Within DFT (r2SCAN), the Σ3 (110) twist grain boundary in bcc Mo is found to have a radius of the largest interstitial hole, to the nearest nucleus of 1.93 Å.
Within DFT (r2SCAN), the Σ99 (557)[1-10] symmetric tilt grain boundary in fcc Al is found to have a radius of the largest interstitial hole, to the nearest nucleus of 2.28 Å.
Within DFT (r2SCAN), the Σ7 (321)[-111] symmetric tilt grain boundary in fcc Rh is found to have a radius of the largest interstitial hole, to the nearest nucleus of 2.13 Å.
the Li-rich antiphase boundary on (1 0 0) with displacement vector 1/2[1 -1 0] in L12 Al3Li was studied in DFT (r2SCAN), where its radius of the largest interstitial hole, to the nearest nucleus equals 2.00 Å.
Within DFT (r2SCAN), (20-23)[1-210] symmetric tilt grain boundary in hcp Ru is found to have a radius of the largest interstitial hole, to the nearest nucleus of 2.22 Å.
Within DFT (r2SCAN), the (-1 1 0)/(0 0 -1) asymmetric tilt grain boundary with a 90.0° misorientation about [110] in fcc Cu is found to have a radius of the largest interstitial hole, to the nearest nucleus of 2.08 Å.
Within DFT (r2SCAN), the Σ5 (210) twin boundary in B20 CoSi (remark: r2SCAN probably overstates its magnetism) is found to have a radius of the largest interstitial hole, to the nearest nucleus of 1.87 Å.
the (21-33) twin boundary of hexagonal close-packed Os was studied in DFT (r2SCAN), where its radius of the largest interstitial hole, to the nearest nucleus equals 2.16 Å.
the Σ21 (4-21)[11-2] symmetric tilt grain boundary in rock-salt TaC was studied in DFT (r2SCAN), where its radius of the largest interstitial hole, to the nearest nucleus equals 2.17 Å.
the (10-12)[1-210] symmetric tilt grain boundary in AlB2-type TiB2 was studied in DFT (r2SCAN), where its radius of the largest interstitial hole, to the nearest nucleus equals 1.84 Å.
the Σ43 (761)[-111] symmetric tilt grain boundary in bcc Ta was studied in DFT (r2SCAN) (remark: may depend on the cell's size), where its radius of the largest interstitial hole, to the nearest nucleus equals 1.99 Å.
Within DFT (r2SCAN), the Σ59 (7-13)[11-2] symmetric tilt grain boundary in diamond-cubic Ge is found to have a radius of the largest interstitial hole, to the nearest nucleus of 2.80 Å.
the Σ3 (112)[1-10] symmetric tilt grain boundary in rock-salt TiN was studied in DFT (r2SCAN), where its radius of the largest interstitial hole, to the nearest nucleus equals 1.92 Å.
Within DFT (r2SCAN), the (-121) twin boundary in monoclinic ZrO2 (remark: a lower structure may exist) is found to have a radius of the largest interstitial hole, to the nearest nucleus of 2.27 Å.
the (1 2 1) APB (R = 1/2[1 -1 1]) in CsCl-type NiAl was studied in DFT (r2SCAN), where its radius of the largest interstitial hole, to the nearest nucleus equals 1.69 Å.
the Σ29 (730)[001] symmetric tilt grain boundary in diamond-cubic Si was studied in DFT (r2SCAN), where its radius of the largest interstitial hole, to the nearest nucleus equals 2.58 Å.